Calculated properties

Calculations on Cr2 Ir3 Pd3 [Fmmm, No. 69] with PET-OMat-S (machine-learned potential) yield a shear modulus (Hill average) of 125.7 GPa, a Young's modulus (Hill average) of 315.6 GPa, a Poisson's ratio (Hill average) of 0.255, a longitudinal speed of sound in a polycrystal of 5.115 km/s, a transverse speed of sound in a polycrystal of 2.933 km/s and an elastic Debye temperature of 400.5 K.
Calculations on Al7 Pt5 Rh2 [Cmmm, No. 65] with PET-OMat-S (machine-learned potential) yield a shear modulus (Hill average) of 56.47 GPa, a Young's modulus (Hill average) of 153.9 GPa, a Poisson's ratio (Hill average) of 0.363, a longitudinal speed of sound in a polycrystal of 4.812 km/s, a transverse speed of sound in a polycrystal of 2.233 km/s and an elastic Debye temperature of 308.1 K.
With MACE-MPA-0 (machine-learned potential), we obtain for As1 Hg1 K1 Li1 [R3m, No. 160] a shear modulus (Hill average) of 9.00 GPa, a Young's modulus (Hill average) of 23.40 GPa, an elastic constant C11 of 47.82 GPa, an elastic constant C12 of 18.03 GPa, an elastic constant C13 of 9.39 GPa and an elastic constant C33 of 22.42 GPa.
With MACE-MPA-0 (machine-learned potential), we obtain for Cu4ZrSnO6 [Cm] a shear modulus (Hill average) of 21.32 GPa, a Young's modulus (Hill average) of 59.12 GPa, a Poisson's ratio (Hill average) of 0.387, a longitudinal speed of sound in a polycrystal of 4.409 km/s, a transverse speed of sound in a polycrystal of 1.897 km/s and an elastic Debye temperature of 270.8 K.
Calculations on Sb1 Ta5 [P2/m, No. 10] with SevenNet-l3i5 (machine-learned potential) (remark: doubtful: it relaxed to a cell whose proportions differ from the given one's by over 8%) yield a shear modulus (Hill average) of 21.36 GPa, a Young's modulus (Hill average) of 61.76 GPa, a Poisson's ratio (Hill average) of 0.446, a longitudinal speed of sound in a polycrystal of 3.800 km/s, a transverse speed of sound in a polycrystal of 1.185 km/s and an elastic Debye temperature of 151.5 K.
With MACE-MPA-0 (machine-learned potential), we obtain for LaAuS2 [Pnnm] a shear modulus (Hill average) of 14.85 GPa, a Young's modulus (Hill average) of 40.18 GPa, a Poisson's ratio (Hill average) of 0.353, a longitudinal speed of sound in a polycrystal of 3.191 km/s, a transverse speed of sound in a polycrystal of 1.520 km/s and an elastic Debye temperature of 172.2 K.
Calculations on Sc1 Ta3 [Fm-3m, No. 225] with SevenNet-l3i5 (machine-learned potential) yield a shear modulus (Hill average) of 11.80 GPa, a Young's modulus (Hill average) of 34.45 GPa, an elastic constant C11 of 148.7 GPa, an elastic constant C12 of 137.1 GPa, an elastic constant C44 of 18.88 GPa and a Poisson's ratio (Hill average) of 0.459.
With DFT-PBEsol, we obtain for In2 O5 Se1 Sr3 [P4/mmm, No. 123] a shear modulus (Hill average) of 26.34 GPa, a Young's modulus (Hill average) of 71.59 GPa, an elastic constant C11 of 150.2 GPa, an elastic constant C12 of 113.9 GPa and an elastic constant C13 of 49.09 GPa.
Calculations on Si5 Sn1 [Fmm2, No. 42] with MACE-MPA-0 (machine-learned potential) yield a shear modulus (Hill average) of 23.50 GPa, a Young's modulus (Hill average) of 62.94 GPa, a Poisson's ratio (Hill average) of 0.339, a Vickers hardness (empirical estimate) of 3.549 GPa, a longitudinal speed of sound in a polycrystal of 5.673 km/s and a transverse speed of sound in a polycrystal of 2.800 km/s.
Calculations on Al2 As5 In4 Sb1 [P3m1, No. 156] with DFT-PBEsol yield a shear modulus (Hill average) of 26.16 GPa, a Young's modulus (Hill average) of 68.00 GPa, an elastic constant C11 of 91.84 GPa, an elastic constant C12 of 41.35 GPa, an elastic constant C13 of 32.50 GPa and an elastic constant C33 of 113.7 GPa.
Calculations on B1 Ir3 Pb1 [R-3m, No. 166] with MACE-MPA-0 (machine-learned potential) yield a shear modulus (Hill average) of 80.12 GPa, a Young's modulus (Hill average) of 214.0 GPa, an elastic constant C11 of 362.0 GPa, an elastic constant C12 of 187.2 GPa, an elastic constant C13 of 139.7 GPa and an elastic constant C33 of 309.8 GPa.
With PET-MAD-S 1.6 (machine-learned potential), we obtain for Nb5 W2 [R-3m, No. 166] a shear modulus (Hill average) of 34.86 GPa, a Young's modulus (Hill average) of 96.74 GPa, an elastic constant C11 of 191.5 GPa, an elastic constant C12 of 121.6 GPa, an elastic constant C13 of 120.4 GPa and an elastic constant C33 of 185.6 GPa.